Computed values

HSE06 run on MgO2V [Fd-3m, #227] finished: sizes of the largest moments within atomic spheres (V) = 2.19 μB
r²SCAN run on TlYb [Pm-3m, #221] finished: interband ε2 (0.5 eV) = 58, interband ε2 (0.75 eV) = 59, interband ε2 (1 eV) = 41, interband ε2 (1.25 eV) = 21, interband ε2 (1.5 eV) = 17, interband ε2 (2 eV) = 18
r²SCAN run on GeInPb2S5 [Cmc21, #36] finished: mean Bader charge (Pb) = 1.11 e, mean Bader charge (In) = 1.36 e, mean Bader charge (Ge) = 1.14 e, mean Bader charge (S) = -0.95 e
r²SCAN run on Ag2S4SbY [P2/m, #10] finished: mean Bader charge (Ag) = 0.50 e, mean Bader charge (Y) = 2.02 e, mean Bader charge (Sb) = 1.27 e, mean Bader charge (S) = -1.07 e
r²SCAN run on Ba2Ga3Sn [Pmm2] finished: electrons per atom (filled shells, Ba 5p) = 6.0, band centre from the Fermi level (filled shells, Ba 5p) = -13.88 eV, electrons per atom (filled shells, Ga 4s) = 1.2, band centre from the Fermi level (filled shells, Ga 4s) = -6.55 eV, electrons per atom (filled shells, Ga 4p) = 2.6, band centre from the Fermi level (filled shells, Ga 4p) = -2.37 eV
r²SCAN run on Fe4Ni15As [P4/mmm] finished: states at the Fermi level per eV per atom of its element (Fe 3d) = 0.25, states at the Fermi level per eV per atom of its element (Ni 3d) = 0.66, states at the Fermi level per eV per atom of its element (As 4s) = 0.031, states at the Fermi level per eV per atom of its element (As 4p) = 0.31
r²SCAN run on Ho3Ni6Al2 [Im-3m] finished: energy of formation = -0.57 eV/atom
r2SCAN+rVV10 run on NH4AgMoS4 [I-4] finished: density = 3.23 g/cm³
r2SCAN+rVV10 run on Cl8In2Np [C2/m, #12] finished: site moments (Np) = 2.83 μB
r2SCAN+rVV10 run on LiSe8Tl3U3 [R-3m, #166] finished: calculated least direct gap = 0.64 eV, calculated band gap with spin-orbit coupling = 0.38 eV
r²SCAN run on Sc4InAlN2 [P-6m2] finished: interband ε2 (0.5 eV) = 33, interband ε2 (0.75 eV) = 30, interband ε2 (1 eV) = 13, interband ε2 (1.25 eV) = 12, interband ε2 (1.5 eV) = 12, interband ε2 (2 eV) = 12
r2SCAN+rVV10 run on AgTe2 [P63/mmc, #194] finished: reflectance (450 nm) = 23 %, reflectance (550 nm) = 47 %, reflectance (633 nm) = 55 %, reflectance (650 nm) = 54 %
r²SCAN run on Ba4GePd3 [Pmm2, #25] finished: shear modulus = 9.8 GPa, Young's modulus = 26.4 GPa, Poisson ratio = 0.35, density = 6.15 g/cm³, hydrostatic bulk modulus = 28.4 GPa, universal anisotropy index = 0.91
r²SCAN run on IrNbPtRh [Pmmm, #47] finished: reflectance (450 nm) = 64 %, reflectance (550 nm) = 63 %, reflectance (633 nm) = 63 %, reflectance (650 nm) = 63 %
r²SCAN run on Zr5FeSb2 [I4/mcm] finished: site moments (Fe) = 2.77 μB
r²SCAN run on GePtSi2Sr [I4mm, #107] finished: interband ε2 (3 eV) = 17, interband ε2 (5 eV) = 8.2
r²SCAN run on BaAg2Al2 [I4/mmm] finished: electrons per atom (filled shells, Ba 5p) = 6.0, band centre from the Fermi level (filled shells, Ba 5p) = -13.53 eV, electrons per atom (filled shells, Ag 4d) = 9.8, band centre from the Fermi level (filled shells, Ag 4d) = -5.34 eV, electrons per atom (filled shells, Al 3p) = 2.5, band centre from the Fermi level (filled shells, Al 3p) = -2.58 eV
r²SCAN run on B2Co3U [P6/mmm, #191] finished: mean interband ε2 from 800 to 2500 nm = 40
r²SCAN run on Sc2Rh3Ir3 [Pmmm] finished: states at the Fermi level per eV per atom of its element (Sc 3d) = 0.53, states at the Fermi level per eV per atom of its element (Rh 4d) = 0.81, states at the Fermi level per eV per atom of its element (Ir 5d) = 0.97
r²SCAN run on In2N2NbTi3 [P3m1, #156] finished: electrons per atom (filled shells, Ti 3d) = 2.7, band centre from the Fermi level (filled shells, Ti 3d) = -2.63 eV, electrons per atom (filled shells, Nb 4d) = 4.0, band centre from the Fermi level (filled shells, Nb 4d) = -2.97 eV, electrons per atom (filled shells, In 5s) = 1.1, band centre from the Fermi level (filled shells, In 5s) = -6.11 eV
r²SCAN run on AgPd3S [Pma2, #28] finished: resistivity times mean free path along worst axis = 26.7 ×10⁻¹⁶ Ω m²
r2SCAN+rVV10 run on BaCeCuTe3 [Cmcm, #63] finished: sizes of spin moments (with spin-orbit coupling, Ce) = 1.03 μB
r²SCAN run on CoDy2Si2 [C2/m, #12] finished: electrons per atom (filled shells, Dy 5d) = 2.2, band centre from the Fermi level (filled shells, Dy 5d) = -2.31 eV, electrons per atom (filled shells, Co 3d) = 7.9, band centre from the Fermi level (filled shells, Co 3d) = -1.90 eV, electrons per atom (filled shells, Si 3p) = 3.0, band centre from the Fermi level (filled shells, Si 3p) = -2.79 eV
r²SCAN run on AgMnS2 [P-1] finished: nearest neighbours (Mn–S) = 2.36 Å, nearest neighbours (Ag–S) = 2.43 Å
r²SCAN run on CeCoSb3 [Pbcm, #57] finished: calculated band gap = 0.00 eV
r²SCAN run on HgTi [P4/mmm, #123] finished: log moment slope with log volume = 1.00, hydrostatic bulk modulus = 113 GPa
r²SCAN run on GaHfV [P4/nmm, #129] finished: shear modulus = 56.7 GPa, Young's modulus = 149 GPa, Poisson ratio = 0.31, density = 9.82 g/cm³, hydrostatic bulk modulus = 131 GPa, universal anisotropy index = 8.9
r²SCAN run on H5OsSc [Cmcm, #63] finished: cohesive energy with spin-orbit coupling = 3.72 eV/atom
r2SCAN with spin–orbit coupling run on FLaS [P63/mmc, #194] finished: valence spin splitting = 0.00 meV, valence spin splitting coefficient α = 0.00 eV Å, conduction spin splitting = 0.00 meV, conduction spin splitting coefficient α = 0.00 eV Å
r²SCAN run on H4HgP2 [Cc, #9] finished: energy above hull = 46 meV/atom, cohesive energy = 2.35 eV/atom, density = 3.42 g/cm³, formation energy with spin-orbit coupling = 0.031 eV/atom
r²SCAN run on PtTa8 [Fmmm, #69] finished: resistivity times mean free path along worst axis = 13.1 ×10⁻¹⁶ Ω m²
r²SCAN run on Ta4Nb5Rh2 [C2/m] finished: interband ε2 (3 eV) = 16, interband ε2 (5 eV) = 15